Calculated properties

ωB97M-V//ωB97X-D3(BJ) gives the gas-phase dissociative electron attachment e⁻ + SiH3(hmds) → SiH3⁻ + hmds (hmds: bis(trimethylsilyl)amido) (remark: not checked against measurements) a 0 K thermochemical threshold energy of 3.18 eV.

transition-state theory on rev-vdW-DF2//r2SCAN+rVV10 predicts that the reaction [C2H3O2]* + MoO2Cl2 → Cl* + [C2H3O2]MoO2Cl at a full inhibitor layer of acetic acid (bound by AcOH + OH* → C2H3O2* + H2O; 0.7 per nm²) on methylated amorphous SiO₂ with 2.8 × 10¹⁴ Si-CH₃/cm² and 1.4 × 10¹⁴ OH/cm² (SiOCH model) (1.45 nm² supercell, gas pressure 10 Pa) (remark: not checked against measurements; an unconfirmed saddle; one patch of a glass that a learned potential made; the slab may have a lower form; with estimated vibrations) has a log10(k/s⁻¹) from the adsorbed state at 400 °C of 3.3.

r2SCAN+rVV10//rev-vdW-DF2 gives NH* → H* + N* on Ir(111) (remark: the same calculation in rev-vdW-DF2 missed its lab check) an activation energy (E_a) relative to the adsorbed reactant state of 1.21 eV.

LAK on r2SCAN geometries gives an O atom (bonded to 1 In and 3 Zn; 3.73 Å from the defect) at interstitial H (charge -1; as a hydroxyl; nearest metals Zn at 2.2 Å, In at 2.4 Å, Zn at 2.5 Å, In at 2.6 Å and Zn at 2.6 Å) in amorphous In-Zn-O with In:Zn = 1:3 (remark: such values missed their lab check; a learned potential made the glass; it may ionize in a larger cell; metals trap two of the electrons, and in HSE06 such forms are almost never as stable as charge +1; includes a lasting rearrangement of the glass) a ¹⁷O quadrupolar coupling constant C_Q of 1.01 MHz.

rev-vdW-DF2 predicts that SiBr₃I* → SiBr₃* + I* on the Si-terminated Mo₃Si(110) surface (remark: not checked against measurements) has an energy of reaction with all species adsorbed separately of -1.64 eV.

DFT-LDA predicts that wurtzite-type AlN with ytterbium substituted on 16.7% of the cation sites (zero stress, one Al₄₀Yb₈N₄₈ SQS supercell, coherent switching path through the planar layered-hexagonal structure) (remark: not checked against measurements) has a ferroelectric switching barrier of 170.1 meV per formula unit, a ΔE between final and initial polarization states, E_final − E_initial, with dopants kept on their original sites of 3.2 meV per formula unit and a P_s = ΔP/2 along the c axis of 121.8 μC/cm2.

RPBE//rev-vdW-DF2 predicts that the reaction CH3N(CH3)CH2C(CH2)O* → CH3N(CH2)CH2C(CH2)O* + H* on Cu(111) has an activation energy (E_a) relative to the adsorbed reactant state of 1.01 eV.

r2SCAN+rVV10 gives the reaction C2H5* → C2H4 + H* at a full inhibitor layer of iodoethane (bound by EtI → C2H5* + I*; 1.7 per nm²) on amorphous HfO2 with 6.7 OH per nm² (1.19 nm² cell) (remark: one patch of a glass that a learned potential made) a d_TS(H–O) of the bond formed in the reaction of 1.34 Å, a d_TS(O–C) of the bond cleaved in the reaction of 2.17 Å, a d_TS(C–H) of the bond cleaved in the reaction of 1.29 Å, a TS imaginary frequency (lower bound) of 810 cm-1 and a ZPE correction to the barrier of -0.13 eV.

r2SCAN+rVV10 predicts that wurtzite-type Al₀.₇₅Sc₀.₂₅N substituted with magnesium on 18.8% of the cation sites and compensating nitrogen vacancies on 6.25% of the nitrogen sites (stress-free, Al₂₇Sc₁₂Mg₉N₄₅ SQS supercell, one configuration) has an effective coordination of Al atoms of 3.9, an average length of bonds to Al of 1.901 Å, an effective coordination of Mg atoms of 3.3, an average length of bonds to Mg of 2.033 Å, an effective coordination of Sc atoms of 4.0 and an average length of bonds to Sc of 2.098 Å.

LAK on r2SCAN geometries gives a Ga atom (bonded to 5 O; 3.94 Å from the defect) at an O vacancy holding one H (charge +1; as H on metal; the missing O was bonded to 1 Ga and 2 Zn; nearest metals Zn at 1.8 Å, Zn at 2.6 Å, Ga at 3.5 Å, Zn at 3.6 Å and Zn at 3.6 Å) in InGaZnO₄ in the amorphous state (remark: such values missed their lab check; a learned potential made the glass; includes a lasting rearrangement of the glass) a quadrupole interaction constant C_Q of the ⁷¹Ga nucleus of 14.1 MHz.

binary-encounter-Bethe (BEB) theory on Hartree-Fock orbitals with an ωB97M-V threshold gives gaseous GaCl2(OH2) (name: aquadichlorogallium) (remark: not checked against measurements) an electron-impact total ionization cross section (TICS) at 10 eV of 0.161 Å², an electron-impact total ionization cross section (TICS) at 12 eV of 0.383 Å², an electron-impact total ionization cross section (TICS) at 15 eV of 1.78 Å², an electron-impact total ionization cross section (TICS) at 20 eV of 4.36 Å², an electron-impact total ionization cross section (TICS) at 30 eV of 7.81 Å² and an electron-impact total ionization cross section (TICS) at 50 eV of 10.7 Å².

DFT (PBEsol) predicts that Ti migration by the vacancy mechanism in Ag (Fm-3m) (path: the lowest for long-range travel, on Ag's site, paired with a vacancy of Ag) (remark: a rival form or path lies close; this method missed its lab check) has an energy barrier to migration with the cell volume changed hydrostatically by -1.5% of 0.859 eV, an energy barrier to migration with the cell volume changed hydrostatically by +1.5% of 0.811 eV, an E_m at -2% biaxial (111) in-plane strain, most favourable orientation of 0.872 eV, an E_m at +2% biaxial (111) in-plane strain, most favourable orientation of 0.778 eV, a lowest migration barrier over all orientations with uniaxial stress along [100] giving -1% strain of 0.807 eV and a lowest migration barrier over all orientations with uniaxial stress along [100] giving +1% strain of 0.772 eV.

CCSD(T)//ωB97X-D3(BJ) predicts that the gas-phase ion-pair formation e⁻ + CF2=CFCH=CH2 → CH2CCFCF2⁺ + H⁻ + e⁻ (parent molecule: 1,1,2-trifluoro-1,3-butadiene) (remark: not checked against measurements) has a 0 K thermochemical threshold energy of 11.40 eV.

ωB97M-V//ωB97X-D3(BJ) gives the gas-phase dissociative ionization e⁻ + RuCpCl(CO) → RuCp(CO)⁺ + Cl + 2 e⁻ (remark: not checked against measurements) a 0 K thermochemical threshold energy of 10.44 eV.

scalar-relativistic r2SCAN predicts that an isolated pair of neutral Na and Mn atoms (lowest electronic state found, spin-unrestricted) has an expectation value of the total spin-squared operator S² at r = 1.6 Å of 6.28, an expectation value of the total spin-squared operator S² at r = 1.8 Å of 6.34, an expectation value of the total spin-squared operator S² at r = 2 Å of 6.40, an expectation value of the total spin-squared operator S² at r = 2.2 Å of 6.48, an expectation value of the total spin-squared operator S² at r = 2.4 Å of 6.55 and an expectation value of the total spin-squared operator S² at r = 2.6 Å of 12.02.

transition-state theory on rev-vdW-DF2//r2SCAN+rVV10 (no better than guessing on published processes) gives the initial uptake of (cyclopentadienyl)tris(dimethylamido)hafnium after the inhibitor trimethoxy(propyl)silane (100 Pa; a layer with a one-molecule gap in each cell wherever it stays) on clean copper (111) versus OH-terminated amorphous SiO₂ (4.1 OH/nm²) (precursor pressure of 10 Pa) (remark: this method missed its lab check on sticking probabilities; first steps on ideal surfaces, not a film's selectivity; one patch of a glass that a learned potential made; the slab has a lower form; this approach missed its lab check on selectivity; uptake on Cu(111) may be too high) a log10 uptake rate on Cu(111) minus log10 uptake rate on SiO₂ at 150 °C of -1.6, a log10 uptake rate on Cu(111) minus log10 uptake rate on SiO₂ at 250 °C of -2.5 and a log10 uptake rate on Cu(111) minus log10 uptake rate on SiO₂ at 350 °C of -3.1.